First-principles data

r2SCAN ΔSCF on r2SCAN+rVV10 geometries gives an N atom (in C6H18N3Zr; bonded to 2 C and Zr; one of 3 alike) of the adsorbed product of the step N-H* + Zr(NMe2)4 → N-Zr(NMe2)3* + HNMe2 on α-cristobalite SiO2(101) with 4.9 NH2 per nm² (coverage 0.61 per nm²) (remark: its lab check passed, but had no case like this; one of several forms of this termination; the surface is metastable, as it has a lower form; the product may have lower forms) an EB(N 1s) (adsorbate-free surface E_vac = 0, calibrated to one experimental line) of 401.85 eV.

r2SCAN ΔSCF on r2SCAN+rVV10 geometries predicts that a surface N atom (bonded to 3 Si, and to Si of the adsorbate; level with the adsorbate-free surface's top heavy atom) beside intact adsorbed SiMe2(NMe2)2 on bare β-Si₃N₄ (0001) surface (coverage 0.67 per nm²) (remark: its lab check passed, but had no case like this; the surface is metastable, as it has a lower form; at best metastable, as a reacted form is lower) has an EB(N 1s) (adsorbate-free surface E_vac = 0, calibrated to one experimental line) of 403.53 eV, a N 1s CLS relative to the substrate component of 0.89 eV, an initial-state contribution to the N 1s core-level shift relative to the substrate peak of 1.00 eV and a final-state contribution to the N 1s core-level shift relative to the substrate peak of -0.11 eV.

PBEsol ΔSCF on r2SCAN+rVV10 geometries gives an N atom (bonded to H and 2 C, and to Zr of the surface) of intact adsorbed HNMe2 on ZrO₂(1̄11) (monoclinic, clean surface) (coverage 0.75 per nm²) (remark: its lab check passed, but had no case like this) an EB(N 1s) (adsorbate-free surface E_vac = 0, calibrated to one experimental line) of 405.12 eV.

PBEsol ΔSCF on r2SCAN+rVV10 geometries predicts that an N atom (bonded to 2 C and Zr, and to Cu of the surface; one of 2 alike) of intact adsorbed Zr(NEtMe)4 on pristine copper (111) substrate (coverage 0.67 per nm²) (remark: its lab check passed, but had no case like this) has a N 1s BE (vs. EF, one-point calibration to experiment) of 398.20 eV.

HSE06 ΔSCF on r2SCAN+rVV10 geometries gives an N atom (in C9H17N2Zr; bonded to 2 C and Zr, and to Al of the surface; one of 2 alike) of reacted ZrCp(NMe2)3 (split into C9H17N2Zr (on Al and N) and C2H6N (on Al)) on bare AlN(10-10) (coverage 0.59 per nm²) (remark: its lab check passed, but had no case like this; other products may be lower) an EB(N 1s) (adsorbate-free surface E_vac = 0, calibrated to one experimental line) of 403.72 eV and a N 1s CLS relative to the substrate component of 2.60 eV.

PBEsol ΔSCF on r2SCAN+rVV10 geometries gives an N atom (in C4H13HfN2O; bonded to 2 C and Hf, and to Hf of the surface) of the adsorbed product of the step O-Hf(NMe2)3* + H2O → O-Hf(NMe2)2(OH)* + HNMe2 (earlier: Hf(NMe2)4 binds at O-H and loses NMe2 as HNMe2) on amorphous HfO₂ surface at a coverage of 6.7 OH per nm² (coverage 0.84 per nm²) (remark: its lab check passed, but had no case like this; one small patch, and a learned potential made the glass; the product may have lower forms) an EB(N 1s) (adsorbate-free surface E_vac = 0, calibrated to one experimental line) of 402.66 eV.

r2SCAN ΔSCF on r2SCAN+rVV10 geometries gives a surface N atom (bonded to 5 Ti, and to Ti of the adsorbate; 0.1 Å above the adsorbate-free surface's top heavy atom) beside intact adsorbed TiBr4 on bare (100) face of TiN (coverage 0.86 per nm²) (remark: its lab check passed, but had no case like this) a N 1s BE (vs. EF, one-point calibration to experiment) of 397.61 eV, a N 1s CLS relative to the substrate component of 0.39 eV, an initial-state contribution to the N 1s core-level shift relative to the substrate peak of 0.36 eV and a final-state contribution to the N 1s core-level shift relative to the substrate peak of 0.03 eV.

PBEsol ΔSCF on r2SCAN+rVV10 geometries gives an N atom (in C6H18N3Sn; bonded to 2 C and Sn; one of 3 alike) of the adsorbed product of the step Ge-H* + Sn(NMe2)4 → Ge-Sn(NMe2)3* + HNMe2 on H-terminated Ge(100)-(2×1) (one H per dimer atom) (coverage 0.78 per nm²) (remark: its lab check passed, but had no case like this; the product may have lower forms) an EB(N 1s) (adsorbate-free surface E_vac = 0, calibrated to one experimental line) of 402.32 eV.

r2SCAN ΔSCF on r2SCAN+rVV10 geometries predicts that an N atom (bonded to H, C and Si, and to Si of the surface) of intact adsorbed SiH2(NHtBu)2 on bare NiSi (010) substrate (Pnma axes, b < a, c) (coverage 0.44 per nm²) (remark: its lab check passed, but had no case like this; the thin slab distorts; the surface is metastable, as it has a lower form) has a N 1s BE (vs. EF, one-point calibration to experiment) of 399.43 eV.

PBEsol ΔSCF on r2SCAN+rVV10 geometries gives an N atom (bonded to 2 C and Si, and to Ga of the surface) of intact adsorbed SiH2(NEt2)2 on amorphous InGaZnO₄ surface at a coverage of 6.9 OH per nm² (coverage 0.43 per nm²) (remark: its lab check passed, but had no case like this; one small patch, and a learned potential made the glass; the surface is metastable, as it has a lower form; at best metastable, as a reacted form is lower; a bond of the surface opens) an EB(N 1s) (adsorbate-free surface E_vac = 0, calibrated to one experimental line) of 403.68 eV.

r2SCAN ΔSCF on r2SCAN+rVV10 geometries predicts that a surface N atom (bonded to 2 H and Si, and to Si of the adsorbate; level with the adsorbate-free surface's top heavy atom) beside intact adsorbed SiCl4 on NH₂/H-terminated Si(100)-(2×1) (one of each per dimer, all NH₂ on the same side of the dimer row) (coverage 0.85 per nm²) (remark: its lab check passed, but had no case like this) has an EB(N 1s) (adsorbate-free surface E_vac = 0, calibrated to one experimental line) of 403.81 eV.

PBEsol ΔSCF on r2SCAN+rVV10 geometries predicts that an N atom (in C6H14N; bonded to 2 C, and to 2 W of the surface) of the adsorbed product of the step SiH3(NiPr2) → SiH3* + NiPr2* on W(110) with half a monolayer of O adsorbed at three-fold hollows in a (2×1) pattern (coverage 0.88 per nm²) (remark: its lab check passed, but had no case like this; the product may have lower forms) has a N 1s BE (vs. EF, one-point calibration to experiment) of 398.18 eV.

PBEsol ΔSCF on r2SCAN geometries predicts that an N atom (bonded to 1 N at 1.36 Å and 3 Ti at 2.03 to 2.04 Å; bonded to the added N; in the electrode's outer plane) at N on O's site (0.7 Å outside the electrode's outer plane) in a stack of m-phase ZrO₂(010) film between TiN(001) contacts with 5.5 added oxygen atoms per square nanometer (remark: atoms' shifts narrowly missed their lab check; one small model of the interface; includes a wider rearrangement of the stack; atoms move off their sites) has a Fermi-level-referenced N 1s binding energy (calibrated with one measured line) of 397.48 eV, a N 1s XPS chemical shift from the mean line of the electrode interior in the defect-free stack of 0.08 eV, an initial-state contribution to the N 1s core-level shift relative to the mean line position inside the electrode without the defect of -0.14 eV and a final-state contribution to the N 1s core-level shift relative to the mean line inside the electrode without the defect of 0.22 eV.

r2SCAN ΔSCF on r2SCAN+rVV10 geometries gives an N atom (bonded to 2 C and Si, and to Ta of the surface) of intact adsorbed SiMe3(NMe2) on pristine tantalum (110) substrate (coverage 0.81 per nm²) (remark: its lab check passed, but had no case like this) a N 1s BE (vs. EF, one-point calibration to experiment) of 399.72 eV.

HSE06 ΔSCF on r2SCAN+rVV10 geometries predicts that an N atom (bonded to 2 H and C, and to Ta of the surface) of intact adsorbed aniline on amorphous Ta₂O₅ surface at a coverage of 4.7 OH per nm² (coverage 0.79 per nm²) (remark: its lab check passed, but had no case like this; one small patch, and a learned potential made the glass; the surface is metastable, as it has a lower form) has an EB(N 1s) (adsorbate-free surface E_vac = 0, calibrated to one experimental line) of 404.92 eV.

PBEsol ΔSCF on r2SCAN+rVV10 geometries gives an N atom (in C4H12NSi; bonded to 2 C and Si, and to Ga of the surface) of reacted SiMe2(NMe2)2 (split into C4H12NSi (on Ga and O) and C2H6N (on Ga)) on bare β-Ga₂O₃ (010) surface (coverage 0.73 per nm²) (remark: its lab check passed, but had no case like this; the surface is metastable, as it has a lower form; other products may be lower) an EB(N 1s) (adsorbate-free surface E_vac = 0, calibrated to one experimental line) of 405.52 eV.